B3LYP-D4/C-PCM with 12 explicit outer waters run on aqueous [Ru(C2O4)2(OH)(H2O)]²⁻, octahedral, doublet, ligand bound by 4 carboxyl O; ligand, in any protonation state: oxalate finished: mean bond length from Ru to the ligand's carboxyl O = 2.061 Å, mean bond length from Ru to hydroxide = 1.958 Å, mean bond length from Ru to water = 2.126 Å, number of hydrogen bonds donated to the outer waters = 3, number of hydrogen bonds accepted from the outer waters = 9